{"formula": "adsorbate-free (010) face of NiSi (Miller indices referred to the Pnma cell with b shortest)", "case": "tetrakis(dimethylamido)hafnium adsorbed on a full inhibitor layer of aniline (bound by aniline → C6H6N* + H*; 2.7 per nm²), 1.13 nm² periodic slab model", "xc": "r2SCAN+rVV10", "remark": "the slab has a lower form", "nearest-neighbor distance from the molecule's H to surface Ni [Å]": 2.90, "elevation of the precursor's Hf above the highest non-hydrogen atom of the undisturbed layer [Å]": 1.5, "net Bader charge of the adsorbed molecule [e]": -0.04}